Computed values

1. O interstitial in an amorphous Ga-Zn mixed oxide (Ga:Zn = 5:1 by moles of metal), at a site where it rests at charge 0 as a peroxide ion, with O bonded to Ga at 1.84 Å, and O bonded to Ga at 1.87 Å, Ga at 1.93 Å: HISS (remark: a learned potential made the glass; not checked against measurements, and a related check on crystals missed; a single hole may be bound too weakly; one site in one model; a lower form of another sort isn't counted) trap depth Ec − Et (0/-1) 1.79 eV, trap depth Ec − Et (-1/-2) 2.46 eV, acceptor ionization energy (0/-1) 2.55 eV, trap level Et − Ev (-1/-2) 1.88 eV